{"formula": "diamond-cubic germanium", "case": "substitutional S next to substitutional P, at the measured lattice, charge +1, C3v symmetry, local vibrational mode: the highest of 2, 2-fold degenerate", "xc": "r2SCAN", "share of the mode's kinetic energy (on the defect's P)": 0.74, "share of the mode's kinetic energy (on a Ge 2.35 Å from the defect's P, the highest in share of 3 such)": 0.08, "share of the mode's kinetic energy (on a Ge 2.35 Å from the defect's P, the 2nd highest in share of 3 such)": 0.08, "share of the mode's kinetic energy (on a Ge 2.35 Å from the defect's P, the 3rd highest in share of 3 such)": 0.08}
{"formula": "α-gallium nitride", "case": "Be interstitial next to a substitutional Ca impurity at the Ga site, charge +1, C1 but nearly Cs symmetry, local vibrational mode: the 7th highest of 9 found about its light atoms, mostly of atoms other than the defect's Be, in a phonon gap", "xc": "r2SCAN", "remark": "further local modes may be missing", "share of the mode's kinetic energy (on an N 1.68 Å from the defect's Be)": 0.33, "share of the mode's kinetic energy (on an N 1.67 Å from the defect's Be)": 0.32, "share of the mode's kinetic energy (on an N 1.59 Å from the defect's Be)": 0.16, "share of the mode's kinetic energy (on the defect's Be)": 0.05}
{"formula": "α-Al2O3", "sg": "R-3c", "case": "N on O's site next to a vacancy of Al, charge -1, C1 symmetry, local vibrational mode: the only one, mainly a stretch of O-N", "xc": "r2SCAN", "remark": "may lie within the host's longitudinal optical band", "share of the mode's kinetic energy (on the defect's N)": 0.28, "share of the mode's kinetic energy (on a nearby O)": 0.23, "share of the mode's kinetic energy (on an O 1.44 Å from the defect's N)": 0.21, "share of the mode's kinetic energy (on an Al 2.02 Å from the defect's N)": 0.03, "angle of the motion from the c axis (for the defect's N) [degrees]": 35}
{"formula": "α-quartz germanium dioxide", "case": "substitutional Y impurity at the Ge site next to a substitutional Si impurity at the Ge site, charge -1, C1 symmetry, local vibrational mode: the 6th highest of 7, in a phonon gap", "xc": "r2SCAN", "remark": "the structure may be metastable in r2SCAN", "share of the mode's kinetic energy (on the defect's Si)": 0.25, "share of the mode's kinetic energy (on an O 1.64 Å from the defect's Si, the higher in share of 2 such)": 0.21, "share of the mode's kinetic energy (on an O 1.65 Å from the defect's Si)": 0.17, "share of the mode's kinetic energy (on an O 1.64 Å from the defect's Si, the lower in share of 2 such)": 0.11, "share of the mode's kinetic energy (on an O 1.58 Å from the defect's Si)": 0.05, "share of the mode's kinetic energy (on a nearby Y)": 0.04}
{"formula": "wurtzite zinc oxide", "sg": "P6₃mc", "case": "substitutional Al impurity at the Zn site next to a substitutional Ag impurity at the Zn site, charge 0, C1 symmetry, local vibrational mode: the 4th highest of 8, mostly of atoms other than the defect's Al", "xc": "r2SCAN", "share of the mode's kinetic energy (on an O 1.80 Å from the defect's Al)": 0.38, "share of the mode's kinetic energy (on an O 1.79 Å from the defect's Al, the higher in share of 2 such)": 0.23, "share of the mode's kinetic energy (on an O 1.79 Å from the defect's Al, the lower in share of 2 such)": 0.23, "share of the mode's kinetic energy (on an O 1.75 Å from the defect's Al)": 0.07, "share of the mode's kinetic energy (on the defect's Al)": 0.05}
{"formula": "monoclinic zirconia", "sg": "P2₁/c", "case": "substitutional N impurity at the O site next to a substitutional Al impurity at the Zr site, charge +3, at a 3-fold site of O, C1 symmetry, local vibrational mode: the 2nd highest of 2, an asymmetric O-N-O stretch", "xc": "r2SCAN", "share of the mode's kinetic energy (on the defect's N)": 0.62, "share of the mode's kinetic energy (on an O 1.36 Å from the defect's N)": 0.27, "share of the mode's kinetic energy (on an O 1.30 Å from the defect's N)": 0.08}
{"formula": "HfSiO4", "sg": "I41/amd", "case": "Al on Si's site next to Si on Hf's site, charge -2, C1 symmetry, local vibrational mode: the 2nd highest of 2, mainly a stretch of O-Al, in a phonon gap", "xc": "r2SCAN", "share of the mode's kinetic energy (on an O 1.73 Å from the defect's Al)": 0.53, "share of the mode's kinetic energy (on the defect's Al)": 0.14, "share of the mode's kinetic energy (on an O 1.75 Å from the defect's Al)": 0.07, "share of the mode's kinetic energy (on an O 1.72 Å from the defect's Al)": 0.04}
{"formula": "zinc-blende gallium arsenide", "sg": "F4̄3m", "case": "substitutional Sn impurity at the Ga site next to a substitutional Si impurity at the As site, charge 0, C3v symmetry, local vibrational mode: the 2nd highest of 2, mainly a stretch of Sn-Si", "xc": "r2SCAN", "share of the mode's kinetic energy (on the defect's Si)": 0.83, "share of the mode's kinetic energy (on a Sn 2.53 Å from the defect's Si)": 0.10, "share of the mode's kinetic energy (on a Ga 2.37 Å from the defect's Si)": 0.02, "angle of the motion from a ⟨111⟩ direction (for the defect's Si) [degrees]": 0}
{"formula": "HfZrO4", "sg": "Pc", "case": "C on O's site next to Mg on Hf's site, polar orthorhombic phase, Hf and Zr in alternate (001) planes, charge -2, at a 3-fold site of O, C1 symmetry, local vibrational mode: the only one, mainly a stretch of O-C", "xc": "r2SCAN", "share of the mode's kinetic energy (on the defect's C)": 0.68, "share of the mode's kinetic energy (on an O 1.52 Å from the defect's C)": 0.24}
{"formula": "CuAu-I ordered InGaAs₂", "sg": "P4̄m2", "case": "As vacancy next to a substitutional Si impurity at the Ga site, In and Ga in alternate (001) planes (the real alloy is mostly random), charge 0, Cs symmetry, local vibrational mode: the 3rd highest of 3", "xc": "r2SCAN", "remark": "may lie within the host's longitudinal optical band", "share of the mode's kinetic energy (on the defect's Si)": 0.60, "share of the mode's kinetic energy (on an As 2.45 Å from the defect's Si)": 0.10, "share of the mode's kinetic energy (on an As 2.48 Å from the defect's Si, the higher in share of 2 such)": 0.09, "share of the mode's kinetic energy (on an As 2.48 Å from the defect's Si, the lower in share of 2 such)": 0.09, "angle of the motion from the c axis (for the defect's Si) [degrees]": 49}
{"formula": "A-lanthanum oxide", "case": "substitutional Y impurity at the La site next to a substitutional Si impurity at the La site, charge +1, C1 but nearly Cs symmetry, local vibrational mode: the 2nd highest of 4", "xc": "r2SCAN", "share of the mode's kinetic energy (on the defect's Si)": 0.47, "share of the mode's kinetic energy (on an O 1.66 Å from the defect's Si, the higher in share of 2 such)": 0.26, "share of the mode's kinetic energy (on an O 1.66 Å from the defect's Si, the lower in share of 2 such)": 0.24, "angle of the motion from the c axis (for the defect's Si) [degrees]": 83}
{"formula": "zinc-blende indium phosphide", "case": "substitutional Sn impurity at the In site next to a substitutional Be impurity at the In site, charge 0, Cs symmetry, local vibrational mode: the 5th highest of 6, in a phonon gap", "xc": "r2SCAN", "share of the mode's kinetic energy (on a P 2.26 Å from the defect's Be, the higher in share of 2 such)": 0.29, "share of the mode's kinetic energy (on a P 2.26 Å from the defect's Be, the lower in share of 2 such)": 0.25, "share of the mode's kinetic energy (on the defect's Be)": 0.12, "share of the mode's kinetic energy (on a P 2.28 Å from the defect's Be)": 0.05, "share of the mode's kinetic energy (on a P 2.32 Å from the defect's Be)": 0.04}
{"formula": "4H-silicon carbide", "case": "C vacancy next to a substitutional Mg impurity at the Si site, 4H polytype, charge -1, Cs symmetry, local vibrational mode: the 2nd highest of 3, mostly of atoms other than the defect's Mg, in a phonon gap", "xc": "r2SCAN", "share of the mode's kinetic energy (on a C 2.12 Å from the defect's Mg)": 0.36, "share of the mode's kinetic energy (on a C 2.09 Å from the defect's Mg, the higher in share of 2 such)": 0.08, "share of the mode's kinetic energy (on a nearby C, the higher in share of 2 such)": 0.07, "share of the mode's kinetic energy (on a nearby C, the lower in share of 2 such)": 0.07, "share of the mode's kinetic energy (on a C 2.09 Å from the defect's Mg, the lower in share of 2 such)": 0.05}
{"formula": "zinc-blende gallium phosphide", "sg": "F4̄3m", "case": "substitutional O impurity at the P site next to a substitutional N impurity at the P site, charge 0, Cs symmetry, local vibrational mode: the 2nd highest of 5", "xc": "r2SCAN", "share of the mode's kinetic energy (on the defect's N)": 0.91, "share of the mode's kinetic energy (on a Ga 2.05 Å from the defect's N, the higher in share of 2 such)": 0.02, "share of the mode's kinetic energy (on a Ga 2.05 Å from the defect's N, the lower in share of 2 such)": 0.02, "angle of the motion from a ⟨110⟩ direction (for the defect's N) [degrees]": 0}
{"formula": "cubic cadmium telluride", "case": "substitutional Na impurity at the Cd site next to a substitutional Ag impurity at the Cd site, charge 0, Cs symmetry, local vibrational mode: the highest of 4 found about its light atoms", "xc": "r2SCAN", "remark": "may lie within the host's longitudinal optical band", "share of the mode's kinetic energy (on a nearby Cd)": 0.04, "angle of the motion from a ⟨110⟩ direction (for the defect's Na) [degrees]": 2}
{"formula": "bixbyite indium oxide", "case": "interstitial O next to a substitutional Ti impurity at the In site, charge -1, C1 symmetry, local vibrational mode: the 4th highest of 4, mostly of atoms other than the defect's O", "xc": "r2SCAN", "remark": "may lie within the host's longitudinal optical band", "share of the mode's kinetic energy (on an O 2.38 Å from the defect's O)": 0.03}